Relaxed structures from a DFT study of these cases:
- C on O's site with added H near the interface of amorphous Al2O3 on bixbyite In2O3(001)
- C on O's site near the interface of amorphous Al2O3 on bixbyite In2O3(001)

They can include metastable forms and reference structures, such as a clean host or a free molecule. Learned potentials proposed many of the starting structures, and made any amorphous part.

A periodic cell (Al44CIn48O137, charge +4), relaxed in r2SCAN:
230
Lattice="10.1571 0 0 0 10.1571 0 0 0 26.5713" pbc="T T T"
O 6.631 4.09 0.063
O 1.999 4.562 0.23
O 3.893 9.428 0.306
In 2.67 7.745 0.918
In 0.115 4.965 1.022
In 7.902 2.703 1.116
In 7.605 7.732 1.134
In 0.222 9.812 1.061
In 5.288 0.547 1.226
In 2.731 2.808 1.173
In 5.309 5.409 1.167
O 9.318 1.23 2.072
O 1.201 6.429 2.119
O 6.315 9.088 2.114
O 4.228 4.013 2.207
O 3.999 6.772 2.291
O 1.728 9.139 2.392
O 3.667 1.326 2.505
O 8.778 4.138 2.463
O 6.766 6.308 2.487
O 9.075 8.644 2.454
O 6.515 1.732 2.596
O 1.4 3.616 2.642
In 7.827 0.112 3.28
In 2.663 5.232 3.26
In 9.993 2.67 3.626
In 0.483 7.744 3.609
In 5.509 7.731 3.607
In 4.921 2.657 3.711
In 2.666 0.142 3.928
In 7.788 5.212 3.999
O 4.01 8.707 4.722
O 8.743 1.251 4.837
O 1.347 1.685 4.792
O 6.436 3.667 4.796
O 9.11 6.793 4.778
O 6.797 9.181 4.827
O 3.652 4.131 4.881
O 1.736 6.329 4.86
O 4.098 1.322 5.244
O 9.202 4.014 5.236
O 6.319 6.429 5.21
O 1.254 9.091 5.178
In 0.151 0.473 6.141
In 2.682 2.687 6.148
In 7.768 2.677 6.146
In 0.156 5.572 6.15
In 2.67 7.765 6.144
In 7.759 7.764 6.136
In 5.228 9.945 6.125
In 5.216 4.885 6.162
O 6.321 1.341 7.149
O 1.26 4.042 7.163
O 4.104 6.417 7.165
O 9.198 9.101 7.156
O 1.703 1.274 7.54
O 6.782 4.106 7.532
O 8.737 6.348 7.544
O 3.648 9.173 7.511
O 9.088 1.71 7.592
O 1.351 6.816 7.636
O 6.427 8.729 7.587
O 3.996 3.638 7.657
In 7.754 0.147 8.289
In 2.68 5.234 8.329
In 0.445 2.719 8.633
In 4.897 7.751 8.644
In 5.571 2.696 8.675
In 9.939 7.757 8.691
In 2.668 0.139 9.008
In 7.75 5.231 9.022
O 9.086 3.655 9.843
O 6.417 6.808 9.84
O 6.848 1.288 9.892
O 4.035 1.69 9.912
O 1.677 4.195 9.943
O 3.663 6.294 9.947
O 1.291 8.744 9.91
O 8.658 9.192 9.903
O 4.112 9.099 10.245
O 1.203 1.407 10.252
O 6.332 4.046 10.299
O 9.177 6.443 10.358
In 5.326 0.443 11.104
In 2.64 2.735 11.117
In 2.716 7.75 11.138
In 0.007 10.083 11.101
In 7.733 2.728 11.248
In 0.089 4.856 11.229
In 5.266 5.599 11.236
In 7.72 7.763 11.248
O 4.114 3.958 12.181
O 6.317 9.108 12.215
O 1.248 6.45 12.333
O 2.011 9.653 12.311
O 9.13 1.374 12.363
O 6.29 1.777 12.619
O 8.741 4.106 12.631
O 9.223 8.829 12.609
O 1.363 3.606 12.709
O 6.73 6.352 12.682
O 3.977 6.889 12.694
O 3.371 1.199 12.76
C 2.635 0.222 13.157
In 2.728 5.224 13.233
In 7.657 0.146 13.39
In 0.209 7.576 13.738
In 4.88 2.834 13.824
In 9.99 2.702 13.88
In 5.495 7.731 13.982
In 7.821 5.236 14.151
O 3.718 4.466 14.846
O 8.827 6.904 14.843
O 6.973 9.016 14.868
O 6.541 3.717 15.077
O 8.421 1.321 15.151
O 1.626 7.72 15.244
In 2.311 9.701 15.185
O 0.86 1.27 15.31
O 5.505 1.413 15.275
O 9.283 4.043 15.338
O 4.258 8.905 15.265
O 6.239 6.35 15.54
Al 7.013 2.143 15.787
Al 7.957 8.034 15.894
Al 4.778 0.125 16.201
Al 9.643 0.648 16.293
O 1.554 3.788 16.382
Al 6.088 4.85 16.424
Al 3.134 4.617 16.491
O 3.167 0.897 16.613
O 9.301 9.121 16.569
Al 10.061 4.574 16.814
Al 1.8 2.028 16.943
Al 1.544 7.106 16.929
O 4.684 3.981 17.183
O 0.037 6.286 17.168
O 7.58 4.812 17.444
O 7.244 2.071 17.514
O 2.902 6.076 17.465
O 5.794 9.877 17.526
O 7.576 7.774 17.608
O 0.374 1.231 17.736
O 1.264 8.495 17.979
Al 9.548 8.258 18.308
O 2.413 2.888 18.522
O 9.753 3.846 18.462
Al 7.68 6.233 18.493
Al 7.991 3.293 18.617
Al 5.925 8.351 18.589
Al 4.165 3.212 18.713
Al 6.461 0.858 18.75
O 4.125 8.151 18.785
O 6.06 6.537 19.127
Al 2.514 8.746 19.239
O 4.911 1.733 19.343
Al 3.708 6.426 19.373
Al 0.603 0.72 19.45
O 8.93 6.931 19.547
Al 1.077 3.588 19.578
O 9.518 9.587 19.566
O 6.783 3.962 19.69
O 4.177 4.648 19.711
O 6.69 9.487 19.732
O 2.306 0.241 19.756
O 7.68 1.611 19.9
O 2.166 7.225 20.067
O 0.279 2.202 20.35
Al 5.903 5.371 20.618
O 1.834 4.742 20.657
Al 3.964 0.99 20.82
Al 8.127 9.885 20.766
Al 6.512 2.65 20.975
O 4.47 6.515 21.105
Al 8.558 6.843 21.338
O 3.101 2.424 21.504
Al 3.628 4.183 21.536
Al 1.557 6.328 21.492
O 5.607 1.257 21.724
O 7.283 5.736 21.662
O 3.736 9.529 21.743
Al 9.374 2.334 21.812
O 5.43 3.99 21.782
O 7.863 8.416 21.842
O 9.12 0.577 22.047
O 10.033 6.17 22.03
O 7.825 3.054 22.074
Al 4.039 7.78 22.243
O 0.269 3.438 22.683
O 2.393 7.332 22.728
O 1.454 0.958 22.921
Al 1.943 2.817 22.995
Al 6.93 4.266 23.125
O 2.842 4.476 23.084
Al 2.907 0.008 23.184
Al 10.149 0.047 23.428
Al 6.938 8.319 23.418
Al 5.724 1.2 23.499
Al 9.969 5.01 23.462
O 5.219 7.804 23.543
O 0.115 8.536 23.916
O 6.902 10.052 23.997
O 4.079 0.951 24.075
O 6.168 2.765 24.131
O 6.113 5.444 24.136
O 8.422 4.697 24.157
O 7.966 7.362 24.437
O 0.924 5.86 24.535
Al 1.759 7.654 24.503
O 2.515 9.309 24.604
O 1.771 3.01 24.749
O 9.495 1.049 24.777
Al 4.872 6.402 24.925
Al 2.467 4.821 25.087
Al 7.48 5.768 25.312
O 3.164 6.785 25.339
Al 7.929 0.369 25.4
Al 9.453 7.772 25.402
Al 0.489 2.195 25.627
Al 5.367 3.24 25.635
O 4.256 4.625 25.584
Al 3.226 0.443 25.741
O 6.067 6.778 26.287
O 0.9 8.055 26.285
O 8.619 9.156 26.306
O 4.256 1.974 26.411
O 6.922 1.235 26.482
O 9.615 3.215 26.549
O 8.822 6.34 26.535
O 1.598 1.088 26.558

A periodic cell (Al44CIn48O137, charge +6), relaxed in r2SCAN:
230
Lattice="10.1571 0 0 0 10.1571 0 0 0 26.5713" pbc="T T T"
O 6.571 4.065 0.043
O 2.057 4.535 0.324
O 3.931 9.48 0.284
In 2.738 7.778 0.868
In 7.938 2.709 1.026
In 0.117 5.001 0.965
In 0.258 9.829 0.981
In 7.626 7.755 1.057
In 5.351 0.579 1.158
In 2.759 2.751 1.208
In 5.367 5.408 1.186
O 9.349 1.232 2.009
O 1.222 6.413 2.094
O 6.343 9.099 2.062
O 4.261 4.027 2.264
O 4.032 6.777 2.274
O 1.749 9.132 2.335
O 8.829 4.125 2.408
O 9.096 8.647 2.409
O 3.73 1.293 2.511
O 6.827 6.327 2.45
O 6.56 1.742 2.559
O 1.486 3.557 2.719
In 7.854 0.104 3.209
In 2.681 5.226 3.205
In 0.491 7.731 3.541
In 5.548 7.763 3.536
In 10.002 2.636 3.558
In 4.969 2.611 3.702
In 2.696 0.067 3.874
In 7.873 5.222 3.923
O 1.321 1.567 4.704
O 6.502 3.686 4.717
O 4.034 8.652 4.714
O 8.744 1.23 4.79
O 1.781 6.25 4.837
O 9.162 6.768 4.76
O 6.827 9.19 4.798
O 3.706 4.033 5.02
O 6.372 6.478 5.13
O 1.264 9.011 5.138
O 9.244 3.979 5.221
O 4.097 1.275 5.254
In 2.585 2.56 6.033
In 5.31 4.961 5.996
In 0.117 0.388 6.062
In 7.777 2.651 6.08
In 0.197 5.526 6.126
In 2.675 7.683 6.098
In 7.8 7.755 6.094
In 5.24 9.893 6.1
O 6.319 1.34 7.109
O 1.389 3.963 7.136
O 4.111 6.208 7.207
O 9.211 9.052 7.155
O 1.656 1.17 7.459
O 9.063 1.683 7.546
O 6.649 4.127 7.471
O 8.737 6.281 7.506
O 3.623 9.052 7.478
O 1.358 6.775 7.626
O 6.415 8.695 7.553
In 7.75 0.109 8.252
In 2.655 5.185 8.395
In 0.421 2.676 8.605
In 5.654 2.701 8.648
In 4.896 7.676 8.628
In 9.933 7.691 8.689
In 2.522 10.124 8.924
O 3.664 3.012 8.976
In 7.73 5.199 9.005
O 6.711 1.239 9.835
O 9.012 3.573 9.804
O 6.403 6.762 9.808
O 1.458 4.294 9.882
O 8.669 9.199 9.884
O 3.648 6.29 9.958
O 1.292 8.674 10.02
O 4.093 9.12 10.148
O 1.269 1.367 10.164
O 6.338 4.012 10.289
O 9.177 6.404 10.306
In 2.682 2.962 10.911
In 5.436 0.252 11.118
In 0.024 10.073 11.117
In 2.725 7.679 11.245
In 7.76 7.701 11.209
In 7.692 2.676 11.258
In 0.013 4.824 11.273
In 5.229 5.531 11.259
O 3.464 1.037 11.611
O 4.086 3.937 12.241
O 6.379 8.985 12.216
O 9.127 1.325 12.323
O 1.246 6.352 12.387
O 6.277 1.665 12.586
O 1.331 3.525 12.632
O 8.704 4.035 12.607
O 6.778 6.304 12.558
O 9.275 8.763 12.594
C 2.943 0.582 12.702
O 3.947 6.765 12.736
O 2.19 9.684 12.706
In 7.694 0.083 13.412
In 2.638 5.095 13.48
O 3.188 1.172 13.788
In 0.152 7.44 13.771
In 4.83 2.725 13.903
In 10 2.654 13.866
In 5.539 7.672 13.907
In 7.74 5.177 14.072
O 7.063 8.912 14.834
O 8.818 6.75 14.948
O 6.535 3.64 15.004
O 3.464 3.992 14.996
O 4.303 8.929 15.019
O 8.532 1.242 15.113
In 2.358 9.605 15.098
O 5.655 1.286 15.247
O 6.086 6.171 15.243
O 1.554 7.753 15.221
O 9.178 3.906 15.313
O 0.957 1.173 15.355
Al 7.116 2.117 15.71
O 1.334 5.168 15.975
Al 8.037 8.034 15.96
Al 4.896 10.153 16.14
Al 9.681 0.584 16.345
Al 6.116 4.854 16.325
O 3.267 0.62 16.627
Al 9.781 4.901 16.644
Al 2.969 4.504 16.681
O 9.258 9.107 16.738
Al 1.516 6.857 16.834
Al 1.928 1.662 16.935
O 4.797 4.078 17.153
O 7.627 4.871 17.344
O 9.904 6.575 17.347
O 7.29 2.041 17.433
O 7.22 7.621 17.416
O 2.919 6.03 17.642
O 5.803 9.821 17.55
O 0.458 1.116 17.767
O 2.208 3.199 17.753
O 1.465 8.379 17.901
O 9.711 3.902 18.229
Al 7.79 6.314 18.431
Al 9.874 8.159 18.39
Al 8.053 3.239 18.525
Al 5.952 8.262 18.62
Al 6.581 0.792 18.696
Al 5.042 3.431 18.737
O 4.205 8.021 18.878
Al 1.061 3.705 19.189
Al 2.643 8.729 19.21
O 5.049 1.74 19.3
O 6.298 6.543 19.331
Al 3.352 6.227 19.421
Al 0.727 0.721 19.496
O 6.647 3.856 19.489
O 2.468 0.302 19.644
O 8.953 7.028 19.582
O 9.752 9.521 19.628
O 4.153 4.542 19.689
O 6.885 9.465 19.673
O 7.83 1.706 19.78
O 1.754 5.014 20.07
O 0.43 2.321 20.19
O 2.172 7.402 20.268
Al 4.028 0.986 20.733
Al 5.946 5.501 20.707
Al 8.304 9.717 20.74
Al 6.579 2.587 20.924
O 4.395 6.385 21.142
Al 8.661 6.789 21.348
Al 3.789 4.119 21.428
O 3.196 2.412 21.503
Al 9.412 2.348 21.614
Al 1.689 6.174 21.586
O 5.679 1.226 21.674
O 5.535 3.976 21.74
O 7.393 5.66 21.696
O 3.784 9.551 21.715
O 9.22 0.589 21.938
O 7.95 8.356 21.865
O 7.879 3.053 21.981
O 10.12 6.11 22.058
Al 4.017 7.779 22.174
O 2.548 4.67 22.527
O 0.231 3.404 22.605
Al 1.915 2.876 22.825
O 2.445 7.342 22.821
O 1.514 1 22.878
Al 2.972 0.05 23.149
Al 7.027 4.251 23.087
Al 0.052 0.082 23.371
Al 5.792 1.187 23.448
Al 6.964 8.305 23.389
Al 10.03 4.968 23.463
O 5.242 7.777 23.475
O 0.148 8.573 23.896
O 6.962 10.042 23.951
O 4.159 0.963 24.064
O 6.24 2.753 24.084
O 6.169 5.423 24.105
O 8.48 4.672 24.169
O 7.989 7.366 24.43
Al 1.809 7.72 24.496
O 1.808 3.171 24.605
O 0.945 5.861 24.59
O 2.54 9.378 24.589
O 9.557 1.079 24.729
Al 4.887 6.393 24.851
Al 2.417 4.902 25.22
Al 7.994 0.379 25.336
O 4.195 4.615 25.311
Al 7.517 5.78 25.261
O 3.189 6.825 25.423
Al 9.495 7.785 25.353
Al 0.56 2.264 25.521
Al 5.345 3.276 25.521
Al 3.283 0.485 25.697
O 6.069 6.747 26.257
O 0.929 8.086 26.271
O 8.662 9.168 26.263
O 6.99 1.214 26.445
O 4.289 2.026 26.393
O 1.658 1.173 26.49
O 9.678 3.244 26.495
O 8.847 6.346 26.51

A periodic cell (Al44CIn48O137, charge +6), relaxed in r2SCAN:
230
Lattice="10.1571 0 0 0 10.1571 0 0 0 26.5713" pbc="T T T"
O 2.029 4.564 0.319
O 3.92 9.488 0.285
In 2.721 7.798 0.925
In 0.256 9.85 1.033
In 7.933 2.735 1.063
In 0.121 4.999 1.06
In 7.637 7.767 1.118
In 5.338 0.585 1.19
In 2.761 2.794 1.212
In 5.373 5.443 1.206
O 9.355 1.262 2.042
O 1.24 6.454 2.133
O 6.344 9.114 2.1
O 4.271 4.037 2.205
O 4.038 6.801 2.307
O 9.111 8.672 2.442
O 1.759 9.181 2.382
O 3.722 1.337 2.508
O 8.797 4.14 2.453
O 6.824 6.339 2.49
O 6.562 1.763 2.567
O 1.443 3.623 2.683
In 7.864 0.134 3.255
In 2.702 5.25 3.264
In 10.029 2.666 3.618
In 0.514 7.772 3.603
In 5.557 7.757 3.606
In 4.973 2.668 3.705
In 2.716 0.153 3.927
In 7.836 5.221 3.998
O 4.057 8.72 4.735
O 8.793 1.247 4.83
O 1.392 1.689 4.812
O 6.488 3.67 4.8
O 9.162 6.795 4.782
O 6.848 9.19 4.822
O 3.697 4.133 4.893
O 1.778 6.329 4.886
O 9.252 4.014 5.235
O 6.37 6.434 5.209
O 1.304 9.092 5.177
O 4.15 1.329 5.25
In 0.2 0.47 6.134
In 7.827 2.67 6.133
In 5.269 4.886 6.149
In 2.72 7.773 6.14
In 7.809 7.764 6.124
In 5.281 9.946 6.12
In 2.732 2.682 6.152
In 0.203 5.566 6.151
O 6.392 1.327 7.138
O 1.296 4.036 7.218
O 4.158 6.415 7.153
O 9.26 9.094 7.157
O 6.828 4.092 7.539
O 3.702 9.164 7.542
O 1.758 1.25 7.575
O 9.141 1.703 7.604
O 8.797 6.343 7.555
O 6.484 8.718 7.593
O 4.043 3.616 7.684
O 1.421 6.84 7.686
In 7.815 0.128 8.283
In 2.742 5.228 8.289
In 4.956 7.738 8.638
In 0.51 2.656 8.664
In 5.65 2.662 8.651
In 9.993 7.767 8.687
In 2.738 0.123 9.043
In 7.798 5.209 9.008
O 6.464 6.766 9.839
O 6.888 1.227 9.889
O 4.145 1.679 9.92
O 9.15 3.637 9.863
O 3.737 6.223 9.919
O 8.755 9.184 9.907
O 1.742 4.174 10.002
O 1.353 8.693 10.105
O 1.364 1.361 10.334
O 4.125 9.072 10.291
O 6.408 3.991 10.351
O 9.246 6.446 10.35
In 5.366 0.406 11.147
In 2.881 2.842 11.052
In 2.777 7.613 11.132
In 7.809 2.623 11.216
In 0.178 4.91 11.152
In 5.304 5.542 11.239
In 7.778 7.748 11.208
In 0.08 10.033 11.18
O 6.373 9.043 12.19
O 9.104 1.254 12.315
O 4.075 4.061 12.362
O 1.423 6.118 12.519
O 6.337 1.747 12.646
O 6.828 6.278 12.628
O 4.057 6.965 12.627
O 9.299 8.66 12.633
O 9.199 3.957 12.682
O 3.636 1.102 12.792
C 2.369 1.027 13.005
O 1.726 2.155 12.988
O 1.777 10.064 13.177
In 7.665 0.049 13.396
In 0.161 7.265 13.719
In 3.175 5.496 13.834
In 4.83 2.721 13.927
In 7.888 5.027 13.887
In 5.524 7.802 13.916
In 9.977 2.355 13.997
O 7.117 8.797 14.823
O 6.465 3.847 14.872
O 8.783 6.588 14.945
O 4.271 9.207 14.91
O 8.443 1.14 15.03
O 3.188 3.793 15.01
O 5 6.12 15.113
O 1.599 7.521 15.196
In 2.248 9.446 15.334
O 8.941 3.581 15.437
O 5.724 1.553 15.47
O 0.792 1.095 15.562
Al 7.331 2.405 15.705
Al 8.077 7.959 16
Al 4.853 0.187 16.129
O 1.069 5.02 16.104
Al 5.873 5.021 16.167
O 3.179 0.682 16.623
Al 9.347 0.674 16.582
Al 2.807 4.376 16.712
Al 9.469 4.856 16.65
Al 1.342 6.712 16.856
O 9.117 9.116 16.876
Al 1.768 1.599 17.045
O 7.497 5.03 17.021
O 4.733 4.04 17.083
O 9.698 6.605 17.32
O 7.005 7.525 17.287
O 7.786 1.758 17.383
O 5.685 9.798 17.525
O 2.765 5.926 17.64
O 2.102 3.13 17.849
O 1.373 8.339 17.826
O 0.316 1.109 17.934
O 9.579 3.963 18.3
Al 7.689 6.255 18.353
Al 9.775 8.161 18.43
Al 5.834 8.179 18.546
Al 6.495 0.646 18.716
Al 5.118 3.446 18.663
Al 8.298 2.806 18.781
O 4.084 7.955 18.808
Al 0.977 3.719 19.216
Al 2.531 8.686 19.178
O 5.038 1.729 19.27
O 6.79 3.633 19.309
O 6.201 6.453 19.269
Al 3.305 6.215 19.374
O 8.818 7.011 19.547
O 2.381 0.265 19.642
Al 0.638 0.697 19.637
O 4.23 4.586 19.609
O 6.785 9.309 19.642
O 9.7 9.466 19.718
O 7.738 1.419 19.882
O 0.189 2.354 20.193
O 1.841 4.894 20.152
O 2.034 7.335 20.191
Al 3.976 0.977 20.727
Al 5.838 5.58 20.753
Al 8.191 9.751 20.754
Al 6.494 2.571 20.908
O 4.302 6.447 21.12
Al 3.667 4.112 21.295
Al 8.598 6.804 21.33
O 3.108 2.408 21.427
O 5.466 3.975 21.629
Al 1.67 6.181 21.618
O 5.612 1.218 21.679
O 7.32 5.676 21.68
O 3.723 9.558 21.708
Al 9.382 2.345 21.782
O 7.827 3.065 21.924
O 7.889 8.368 21.877
O 9.187 0.581 21.987
O 10.075 6.106 22.019
Al 3.985 7.809 22.216
O 2.573 4.671 22.555
O 0.228 3.441 22.652
O 2.393 7.381 22.808
O 1.471 1.019 22.859
Al 1.919 2.906 22.872
Al 6.985 4.272 23.078
Al 2.927 0.067 23.156
Al 0.034 0.072 23.416
Al 6.946 8.31 23.431
Al 5.755 1.192 23.464
Al 9.988 5.014 23.478
O 5.218 7.799 23.485
O 0.113 8.566 23.925
O 6.197 2.781 24.048
O 6.937 10.06 23.973
O 4.113 0.987 24.051
O 6.135 5.446 24.088
O 8.438 4.674 24.151
O 7.97 7.353 24.455
Al 1.776 7.734 24.526
O 1.81 3.171 24.635
O 0.933 5.88 24.569
O 2.498 9.402 24.594
O 9.54 1.104 24.743
Al 4.863 6.393 24.879
Al 2.408 4.927 25.232
O 4.187 4.627 25.338
Al 7.477 5.751 25.31
Al 7.976 0.399 25.368
O 3.164 6.835 25.41
Al 9.463 7.787 25.401
Al 5.346 3.291 25.535
Al 0.547 2.288 25.563
Al 3.262 0.505 25.719
O 6.046 6.764 26.264
O 0.917 8.097 26.292
O 8.642 9.187 26.289
O 6.964 1.267 26.443
O 4.287 2.034 26.386
O 1.645 1.188 26.508
O 9.659 3.277 26.513
O 8.831 6.351 26.541
O 6.608 4.126 26.566

A periodic cell (Al44CIn48O137, charge +5, net moment 1 μB), relaxed in r2SCAN:
230
Lattice="10.1571 0 0 0 10.1571 0 0 0 26.5713" pbc="T T T"
O 6.569 4.066 0.038
O 2.057 4.526 0.309
O 3.933 9.477 0.28
In 2.737 7.773 0.875
In 7.937 2.708 1.028
In 0.127 4.989 0.981
In 0.26 9.828 0.985
In 7.635 7.752 1.062
In 5.35 0.578 1.16
In 2.76 2.752 1.209
In 5.375 5.41 1.195
O 9.35 1.233 2.003
O 1.235 6.418 2.085
O 6.348 9.098 2.054
O 4.261 4.024 2.253
O 4.039 6.775 2.274
O 1.755 9.135 2.329
O 8.822 4.125 2.403
O 6.834 6.329 2.447
O 9.105 8.648 2.405
O 3.728 1.296 2.504
O 6.559 1.741 2.553
O 1.467 3.575 2.696
In 7.857 0.105 3.213
In 2.689 5.223 3.219
In 0.5 7.73 3.546
In 5.554 7.766 3.542
In 10.002 2.639 3.565
In 4.97 2.612 3.704
In 2.698 0.071 3.879
In 7.874 5.223 3.93
O 1.331 1.58 4.696
O 6.501 3.687 4.71
O 4.034 8.658 4.702
O 8.748 1.236 4.782
O 1.778 6.26 4.828
O 9.164 6.772 4.751
O 6.827 9.189 4.788
O 3.705 4.039 5.001
O 6.376 6.475 5.122
O 1.268 9.02 5.129
O 4.101 1.28 5.244
O 9.243 3.985 5.211
In 2.595 2.565 6.046
In 5.31 4.961 6.003
In 0.123 0.397 6.067
In 7.778 2.655 6.085
In 0.197 5.531 6.133
In 2.679 7.688 6.102
In 7.802 7.757 6.098
In 5.24 9.896 6.106
O 6.322 1.342 7.1
O 1.383 3.97 7.122
O 9.213 9.056 7.144
O 4.112 6.223 7.189
O 1.66 1.176 7.45
O 9.068 1.688 7.535
O 6.655 4.126 7.463
O 8.739 6.285 7.497
O 6.42 8.696 7.543
O 3.631 9.061 7.466
O 1.362 6.778 7.616
In 7.754 0.113 8.255
In 2.667 5.181 8.392
In 0.42 2.685 8.605
In 5.649 2.703 8.648
In 4.899 7.681 8.63
In 9.941 7.698 8.69
O 3.658 3.064 8.939
In 2.53 10.131 8.925
In 7.735 5.201 9.004
O 6.717 1.245 9.831
O 9.01 3.578 9.8
O 6.409 6.765 9.802
O 1.454 4.304 9.875
O 3.656 6.292 9.949
O 8.67 9.204 9.879
O 1.291 8.683 10.012
O 4.095 9.122 10.142
O 1.276 1.378 10.155
O 6.34 4.013 10.285
O 9.177 6.409 10.296
In 2.683 2.966 10.897
In 5.436 0.255 11.114
In 0.027 10.081 11.116
In 2.725 7.679 11.238
In 7.762 7.707 11.206
In 7.695 2.677 11.257
In 0.015 4.833 11.271
In 5.234 5.534 11.252
O 3.46 1.04 11.621
O 4.096 3.932 12.236
O 6.373 8.985 12.219
O 9.131 1.331 12.33
O 1.251 6.353 12.381
O 6.281 1.666 12.595
O 1.338 3.526 12.628
O 8.708 4.037 12.61
O 6.782 6.306 12.559
O 9.269 8.767 12.598
C 2.944 0.592 12.715
O 3.956 6.763 12.734
O 2.187 9.696 12.726
In 7.699 0.081 13.406
In 2.654 5.093 13.457
O 3.2 1.177 13.802
In 0.151 7.434 13.764
In 4.832 2.727 13.898
In 10.005 2.66 13.858
In 5.541 7.674 13.899
In 7.741 5.18 14.067
O 7.062 8.915 14.839
O 6.531 3.644 15.011
O 3.453 3.998 15.002
O 8.826 6.74 14.966
O 4.303 8.917 15.031
O 8.526 1.233 15.129
In 2.357 9.59 15.085
O 1.536 7.746 15.246
O 5.646 1.294 15.265
O 9.166 3.889 15.325
O 6.094 6.182 15.255
O 0.96 1.168 15.357
Al 7.115 2.119 15.711
O 1.31 5.157 16.022
Al 8.036 8.03 15.957
Al 4.891 10.15 16.141
Al 9.686 0.577 16.339
Al 6.112 4.856 16.322
O 3.259 0.603 16.637
Al 9.759 4.897 16.647
Al 2.958 4.505 16.682
Al 1.496 6.846 16.849
O 9.253 9.107 16.755
Al 1.928 1.658 16.922
O 4.793 4.086 17.159
O 7.267 2.05 17.441
O 7.622 4.868 17.354
O 9.872 6.57 17.372
O 7.222 7.628 17.421
O 5.793 9.818 17.558
O 2.917 6.03 17.651
O 0.461 1.112 17.766
O 2.212 3.188 17.76
O 1.453 8.364 17.926
O 9.701 3.898 18.24
Al 7.81 6.322 18.425
Al 9.86 8.171 18.392
Al 8.04 3.247 18.521
Al 5.954 8.258 18.619
Al 6.576 0.79 18.694
Al 5.035 3.426 18.734
O 4.208 8.014 18.889
Al 1.059 3.7 19.184
Al 2.644 8.721 19.215
O 5.046 1.738 19.308
O 6.309 6.538 19.329
Al 3.354 6.221 19.422
Al 0.732 0.719 19.489
O 6.638 3.854 19.499
O 8.949 7.045 19.598
O 9.748 9.529 19.637
O 2.47 0.293 19.654
O 4.147 4.534 19.695
O 6.882 9.465 19.677
O 7.826 1.703 19.785
O 1.744 5.012 20.069
O 0.435 2.315 20.192
O 2.187 7.397 20.285
Al 4.026 0.98 20.734
Al 5.955 5.49 20.699
Al 8.299 9.719 20.742
Al 6.575 2.581 20.925
O 4.404 6.373 21.147
Al 3.792 4.117 21.433
Al 8.657 6.792 21.355
O 3.198 2.408 21.508
Al 9.407 2.344 21.605
Al 1.686 6.167 21.586
O 5.678 1.22 21.679
O 5.536 3.971 21.746
O 7.395 5.656 21.698
O 3.787 9.545 21.719
O 9.213 0.589 21.945
O 7.944 8.358 21.871
O 7.876 3.05 21.982
O 10.117 6.11 22.061
Al 4.015 7.77 22.17
O 2.544 4.665 22.524
O 0.226 3.401 22.598
Al 1.909 2.869 22.818
O 2.447 7.334 22.826
O 1.512 0.992 22.873
Al 2.972 0.044 23.15
Al 7.026 4.249 23.086
Al 0.05 0.079 23.37
Al 6.96 8.302 23.394
Al 5.791 1.184 23.451
Al 10.028 4.963 23.461
O 5.239 7.774 23.476
O 0.147 8.57 23.894
O 6.959 10.038 23.956
O 4.157 0.959 24.063
O 6.241 2.75 24.084
O 6.172 5.423 24.104
O 8.48 4.668 24.169
O 7.99 7.361 24.43
Al 1.81 7.716 24.5
O 1.803 3.165 24.596
O 0.946 5.856 24.584
O 2.539 9.375 24.589
O 9.556 1.077 24.729
Al 4.886 6.386 24.851
Al 2.415 4.895 25.21
Al 7.995 0.377 25.338
O 4.191 4.608 25.285
Al 7.517 5.775 25.266
O 3.19 6.821 25.425
Al 9.495 7.781 25.354
Al 0.559 2.262 25.522
Al 5.343 3.275 25.519
Al 3.283 0.484 25.698
O 6.067 6.742 26.254
O 0.93 8.083 26.265
O 8.664 9.165 26.26
O 6.989 1.216 26.442
O 4.288 2.025 26.388
O 1.659 1.172 26.486
O 9.675 3.245 26.491
O 8.85 6.342 26.509
